crystal, space group, theory, remark, result
triclinic Co₄NiTe₄, P1̄, r2SCAN, -, largest atomic moment 1.90 μB; magnetisation 0.07 T; size of the spin polarisation at Fermi level 0.00 %; lead of parallel spins over the best other order -22 meV per magnetic atom
Fe2PtSi, F-43m, r2SCAN, -, largest atomic moment 3.05 μB; magnetisation 1.28 T; size of the spin polarisation at Fermi level 12 %; lead of parallel spins over the best other order 114 meV per magnetic atom
orthorhombic WTi₂₀Sc₆C₂₆, Imm2, r2SCAN, the magnetic order is undecided, largest atomic moment 0.03 μB; magnetisation 0.02 T; size of the spin polarisation at Fermi level 1 %
monoclinic ReBr₄, C2/m, r²SCAN+rVV10, -, largest atomic moment 1.06 μB; magnetisation 0.00 T; lead of parallel spins over the best other order -62 meV per magnetic atom